cubic diamond (carbon), point defect Na_i, in the q = -1 charge state by DFT-r2SCAN → on-site spring constant k_min of sodium in the most compliant direction 34.1 eV/Å², on-site force constant of Na along the intermediate principal axis 40.0 eV/Å², on-site force constant of Na along the stiffest direction 76.4 eV/Å²